First-principles data

Ge<sub>2</sub>N<sub>2</sub>O (Imm2, #44)
functional: r²SCAN
maximum distance from Ge to its first-shell neighbors: 1.846 Å

SnGe8Pb3 (Pmm2), at 1.5 GPa
functional: HSE06
V/N: 27.4 Å^3/atom

cinnabar CdTe
functional: HSE06
computed band gap E<sub>g</sub>: 1.00 eV
observed: CdTe (F-43m): band gap = 1.5 eV (bulk)

Sc6Lu2InS3 (C2/m)
functional: r²SCAN
average DOS within approximately ±0.4 eV of the Fermi level: 0.952 states/eV per atom